DFT results

compound, symmetry, functional, θD from the mean sound velocity [K]
PtPd5, Cmmm, DFT-PBEsol, 280.1
orthorhombic MoTa3Si2, Cmmm, DFT-PBEsol, 305.6
tetragonal IrCa2H5, I4mm, SOGGA, 409.5
tetragonal PbNb2, I4/mmm, DFT (LDA), 331.6